tetragonal AsF₂Mn₂SbSr₂ (space group No. 99) was studied in r²SCAN, where its electron band mass equals 3.19 m0.
Within r2SCAN+D4, rhombohedral ordered GeTe₀.₈S₀.₂ (space group No. 160) is found to have an electron band mass of 0.21 m0.
tetragonal Cu₂O₂Sr (space group No. 141) was studied in r²SCAN, where its electron band mass equals 0.46 m0.
Within r2SCAN+D4, cuprous iodide-IV is found to have an electron band mass of 0.26 m0. When CuI (F-43m) is measured, the electron mass is 0.33 m_e (from emission band temperature shift, exciton-electron collision emission).
Within r2SCAN+rVV10, trigonal Br₂CsGeI (space group No. 144) is found to have an electron band mass of 0.30 m0.
orthorhombic bismuth tribromide (BiBr₃) (space group No. 63) was studied in r2SCAN+D4, where its electron band mass equals 0.28 m0.
Within r²SCAN, cubic CdO₆Sr₂W is found to have an electron band mass of 2.29 m0.
hexagonal BeN₂W (space group No. 186) was studied in r²SCAN, where its electron band mass equals 1.26 m0.
Within r2SCAN+rVV10, trigonal IMg₂Sb (space group No. 164) is found to have an electron band mass of 0.51 m0.
Within r²SCAN, NaLiPdS2 (space group Imm2) is found to have an electron band mass of 0.54 m0.
Within r²SCAN, Pb4AlSb3O13 (space group R3m) is found to have an electron band mass of 0.29 m0.
orthorhombic CuKO (space group No. 63) was studied in r²SCAN, where its electron band mass equals 1.18 m0.